Q: What does r2SCAN meta-GGA give for Pd4Au3Sb in I4/mmm?
A: The resistivity times mean free path along worst axis is 17.6 ×10⁻¹⁶ Ω m².